Compound  Symmetry  Case  Theory  Transition level ε(0/+1) measured from the VBM [eV]  Transition level ε(0/+1) measured down from the CBM [eV]
NaCdAs  Pnma, orthorhombic  cadmium antisite on the arsenic site  HSE06  0.23  0.00